DFT results

tetragonal Y5Te (No. 123) by r²SCAN -> number of 4d electrons per yttrium atom in filled states 2.1, occupied Y 4d band centre relative to E_F -1.20 eV, number of 5s electrons per tellurium atom in filled states 1.6, occupied Te 5s band centre relative to E_F -12.65 eV, number of 5p electrons per tellurium atom in filled states 4.5, occupied Te 5p band centre relative to E_F -4.38 eV
orthorhombic Mg2GaSbN4 (No. 31) by r²SCAN -> number of 5p electrons per antimony atom in filled states 1.4, occupied Sb 5p band center relative to the valence band maximum -3.73 eV, number of 2p electrons per nitrogen atom in filled states 4.6, occupied N 2p band center relative to the valence band maximum -2.09 eV
C9H15F3O3 (P63) by r2SCAN+rVV10 -> number of 2p electrons per carbon atom in filled states 2.7, occupied C 2p band center relative to the valence band maximum -5.19 eV, number of 1s electrons per hydrogen atom in filled states 0.8, occupied H 1s band center relative to the valence band maximum -5.25 eV, number of 2p electrons per oxygen atom in filled states 4.5, occupied O 2p band center relative to the valence band maximum -3.21 eV
SiO2 (C2/m) by r²SCAN -> number of 3p electrons per silicon atom in filled states 0.9, occupied Si 3p band center relative to the valence band maximum -4.58 eV, number of 2p electrons per oxygen atom in filled states 5.2, occupied O 2p band center relative to the valence band maximum -2.69 eV
monoclinic RbAg2PSe2S2 (No. 5) by r2SCAN+rVV10 -> number of 4p electrons per rubidium atom in filled states 6.0, occupied Rb 4p band center relative to the valence band maximum -11.07 eV, number of 4d electrons per silver atom in filled states 9.8, occupied Ag 4d band center relative to the valence band maximum -3.95 eV, number of 3p electrons per phosphorus atom in filled states 2.9, number of 4p electrons per selenium atom in filled states 4.6
tetragonal SrPd2As2 (No. 139) by r²SCAN -> number of 4d electrons per palladium atom in filled states 9.3, occupied Pd 4d band centre relative to E_F -3.40 eV, number of 4s electrons per arsenic atom in filled states 1.8, occupied As 4s band centre relative to E_F -11.19 eV, number of 4p electrons per arsenic atom in filled states 3.8, occupied As 4p band centre relative to E_F -3.49 eV
triclinic Fe4O5F3 (No. 2) by r2SCAN+U -> number of 3d electrons per iron atom in filled states 5.6, occupied Fe 3d band center relative to the valence band maximum -5.85 eV, number of 2p electrons per oxygen atom in filled states 5.1, occupied O 2p band center relative to the valence band maximum -2.68 eV, number of 2p electrons per fluorine atom in filled states 5.7, occupied F 2p band center relative to the valence band maximum -4.81 eV
monoclinic Sr6La3Cu3Ti3O20 (No. 8) by r²SCAN -> number of 5d electrons per lanthanum atom in filled states 1.2, occupied La 5d band center relative to the valence band maximum -3.13 eV, number of 4f electrons per lanthanum atom in filled states 0.2, occupied La 4f band center relative to the valence band maximum -2.27 eV, number of 3d electrons per copper atom in filled states 9.1, occupied Cu 3d band center relative to the valence band maximum -3.02 eV
C10H4Cl4O2 (I41/a) by r2SCAN+rVV10 -> number of 3p electrons per chlorine atom in filled states 5.0, occupied Cl 3p band center relative to the valence band maximum -2.84 eV
tetragonal LiCuInF6 (No. 102) by r2SCAN+U -> number of 2p electrons per fluorine atom in filled states 5.6, occupied F 2p band center relative to the valence band maximum -2.84 eV
tetragonal TaZn2Ga4 (No. 139) by r²SCAN -> number of 4p electrons per gallium atom in filled states 2.4, occupied Ga 4p band centre relative to E_F -4.41 eV
orthorhombic CaMg5Au2 (No. 71) by r²SCAN -> number of 5d electrons per gold atom in filled states 9.8, occupied Au 5d band centre relative to E_F -5.16 eV
Sr2Ag5Ga3 (P-4m2) by r²SCAN -> number of 4d electrons per silver atom in filled states 9.9, occupied Ag 4d band centre relative to E_F -4.95 eV, number of 4s electrons per gallium atom in filled states 1.3, occupied Ga 4s band centre relative to E_F -6.44 eV, number of 4p electrons per gallium atom in filled states 2.6, occupied Ga 4p band centre relative to E_F -2.70 eV
monoclinic Hf2CoIrSb2 (No. 6) by r²SCAN -> number of 5d electrons per hafnium atom in filled states 3.1, occupied Hf 5d band center relative to the valence band maximum -2.41 eV, number of 3d electrons per cobalt atom in filled states 8.1, occupied Co 3d band center relative to the valence band maximum -1.42 eV, number of 5d electrons per iridium atom in filled states 8.1, occupied Ir 5d band center relative to the valence band maximum -3.03 eV
tetragonal Ag2MnAsSe4 (No. 82) by r2SCAN+rVV10 -> number of 4d electrons per silver atom in filled states 9.8, occupied Ag 4d band centre relative to E_F -3.73 eV, number of 3d electrons per manganese atom in filled states 5.4, occupied Mn 3d band centre relative to E_F -3.05 eV, number of 4s electrons per arsenic atom in filled states 1.8, occupied As 4s band centre relative to E_F -11.49 eV
triclinic C15H8ClNO2 (No. 2) by r2SCAN+rVV10 -> number of 2p electrons per carbon atom in filled states 2.7, occupied C 2p band center relative to the valence band maximum -5.55 eV, number of 1s electrons per hydrogen atom in filled states 0.7, occupied H 1s band center relative to the valence band maximum -6.48 eV, number of 2p electrons per oxygen atom in filled states 4.4, occupied O 2p band center relative to the valence band maximum -4.89 eV